HSEsol gives an Au3 La1 Sr1(001) slab in Cmcm, No. 63 (6.9 Å film) a work function of 3.18 eV.

mBEEF gives an Ir1 Ru2 Si3(101) slab in P4/mmm, No. 123 (5.6 Å film) a work function of 4.64 eV.